Task: estimate the DFT-LDA result for Sn2Ge2SSeTe2 in Pm (2 + 2 superlattice).
Answer: hole mass (harmonic mean over directions) 0.219 m_e, shear modulus (Hill average) 22.16 GPa, Young's modulus (Hill average) 55.99 GPa, highest zone-centre vibration of the computed cell 262.4 cm⁻¹ and Poisson's ratio (Hill average) 0.264